r2SCAN+D3(BJ) predicts that monoclinic C2H12Ga2N2 (P21/c) (under 8 GPa) (remark: without LO-TO splitting) has a top zone-centre optical mode of 3401 1/cm.

LDA gives a two-dimensional structure of cadmium bromide CdBr2 (in-plane uniaxial ε = +2%, ⊥ shortest lattice translation, other dimensions kept constant) (remark: without LO-TO splitting) a top zone-centre optical mode of 184 1/cm.

MACE-MPA-0 (machine-learned potential) predicts that orthorhombic hafnium vanadium nitride HfV2N (Cmc21) (remark: without LO-TO splitting) has a top zone-centre optical mode of 552 1/cm.

r²SCAN gives tetragonal Cs2TeCl4I2 (I4/m) (remark: without LO-TO splitting) a top zone-centre optical mode of 262 1/cm.

PBEsol predicts that orthorhombic In-Co compound In4Co (Ibam) (remark: without LO-TO splitting) has a top zone-centre optical mode of 231 1/cm.

PET-MAD-S 1.6 (machine-learned potential) gives RbK2Cu3Bi2 (R-3m) (remark: without LO-TO splitting) a top zone-centre optical mode of 230 1/cm.

SevenNet-0+D3(BJ) (machine-learned potential) gives C10Br8 (P21/c) (remark: without LO-TO splitting) a top zone-centre optical mode of 1482 1/cm.

HSE06 predicts that cubic La-Ni-Ag compound LaNi4Ag (F-43m) (remark: without LO-TO splitting) has a top zone-centre optical mode of 263 1/cm.

SevenNet-0 (machine-learned potential) gives cubic cesium barium hydride CsBaH3 (Pm-3m) (remark: without LO-TO splitting) a top zone-centre optical mode of 699 1/cm.

rigid-ion Morse (force field) gives rhombohedral barium manganese oxide Ba3MnO4 (R-3c) (remark: doubtful: it relaxed to a cell whose proportions differ from the given one's by over 8%; without LO-TO splitting) a top zone-centre optical mode of 547 1/cm.

PET-OMat-S (machine-learned potential) predicts that LaN2 (Fm-3m) (remark: without LO-TO splitting) has a top zone-centre optical mode of 275 1/cm.

PET-OMat-S (machine-learned potential) gives monoclinic Ba-Pt-Pd compound Ba4PtPd (C2/m) (remark: without LO-TO splitting) a top zone-centre optical mode of 98 1/cm.

HSE06 gives trigonal Cu-Au-Ni-Sn compound CuAuNiSn2 (P3m1) (remark: without LO-TO splitting) a top zone-centre optical mode of 209 1/cm.

SevenNet-l3i5 (machine-learned potential) predicts that tetragonal indium gold antimonide InAu2Sb (P4/mmm) (remark: without LO-TO splitting) has a top zone-centre optical mode of 118 1/cm.

PBEsol gives tetrabasic lead sulfate (Pb5SO8) (remark: without LO-TO splitting) a top zone-centre optical mode of 1062 1/cm.

PET-OMat-S (machine-learned potential) predicts that monoclinic vanadium indium oxide V2InO6 (C2/m) (remark: without LO-TO splitting) has a top zone-centre optical mode of 757 1/cm.

PBEsol predicts that tetragonal Ti-Ru-Pt-Al compound TiRuPtAl (I-4m2) (remark: without LO-TO splitting) has a top zone-centre optical mode of 329 1/cm.

SevenNet-l3i5 (machine-learned potential) predicts that rhombohedral chromium titanium tantalum carbide Cr2TiTa2C5 (R3m) (remark: without LO-TO splitting) has a top zone-centre optical mode of 669 1/cm.

rVV10 predicts that Nb2Br7Cl (Cm) (remark: without LO-TO splitting) has a top zone-centre optical mode of 327 1/cm.

PET-OMat-S (machine-learned potential) gives tetragonal Ti-Co-Ni compound TiCo5Ni4 (P4/mmm) (remark: without LO-TO splitting) a top zone-centre optical mode of 255 1/cm.

PBEsol gives tetragonal Re-Ni compound ReNi4 (I4/m) (remark: without LO-TO splitting) a top zone-centre optical mode of 286 1/cm.

MACE-MPA-0 (machine-learned potential) gives rhombohedral W-Cr-Mo compound WCr4Mo2 (R-3m) (remark: without LO-TO splitting) a top zone-centre optical mode of 271 1/cm.

SevenNet-l3i5 (machine-learned potential) gives tetragonal K2GeBr6 (I4/m) (remark: without LO-TO splitting) a top zone-centre optical mode of 216 1/cm.

SevenNet-0 (machine-learned potential) gives Mo2WIr3AlGe2 (Pm) (remark: without LO-TO splitting) a top zone-centre optical mode of 377 1/cm.